First-principles data

Within r2SCAN+rVV10, a Si atom (in SiH2; bonded to 2 H, and to 2 Si and Ni of the surface) of reacted SiH3 (split into SiH2 (on Ni and Si) and H (on Si)) on clean NiSi(010) (Pnma setting, b the shortest axis) (adsorption density 0.89 nm⁻²) (remark: the thin slab distorts; the surface is metastable, as it has a lower form; other products may be lower) is found to have a shortest Si–H bond of 1.49 Å, a d_max(Si–H) of 1.60 Å, a shortest bond length Si-Si (to the surface) of 2.29 Å, a longest bond length Si-Si (to the surface) of 2.35 Å, a silicon–nickel bond distance to the surface of 2.52 Å and a z − z(top heavy atom of the adsorbate-free surface) of 1.5 Å.